First-principles data

According to r2SCAN, Ca3Cu2Ga4 (space group C2/m) has a C11 of 103 GPa, a C12 of 40.2 GPa, a C13 of 20.7 GPa, a C22 of 118 GPa, a C23 of 41.3 GPa and a C33 of 98.3 GPa.
At the r2SCAN level, MoNiAs (space group P-62m) shows a C11 of 334 GPa, a C12 of 180 GPa, a C13 of 170 GPa, a C33 of 310 GPa and a C44 of 90.6 GPa.
According to r2SCAN, MgTi2 (space group I4/mmm) has a C11 of 190 GPa, a C12 of 5.2 GPa, a C13 of 38.7 GPa, a C33 of 154 GPa, a C44 of 62.4 GPa and a C66 of 7.6 GPa.
At the r2SCAN level, Pr4Mg5Ge6 (space group Cmc2_1) shows a C11 of 131 GPa, a C12 of 39.0 GPa, a C13 of 33.0 GPa, a C22 of 122 GPa, a C23 of 25.7 GPa and a C33 of 124 GPa.
At the r²SCAN+rVV10 level, CaSn2Se3 (space group Immm) shows a C11 of 92.5 GPa, a C12 of 12.9 GPa, a C13 of 54.5 GPa, a C22 of 139 GPa, a C23 of 14.3 GPa and a C33 of 96.4 GPa.
At the r²SCAN+rVV10 level, C8H9NO4S (space group P-1) shows a C24 of -4.2 GPa, a C25 of -1.3 GPa, a C26 of 2.8 GPa, a C34 of 0.3 GPa, a C35 of -1.4 GPa and a C36 of -2.0 GPa.
According to r2SCAN, LaAu2Al3 (space group C2/m) has a C44 of 62.8 GPa, a C55 of 38.8 GPa, a C66 of 50.6 GPa, a C15 of 3.9 GPa, a C25 of 2.8 GPa and a C35 of -4.6 GPa.
According to r2SCAN, La8Au2Si (space group C2/m) has a C46 of -1.4 GPa.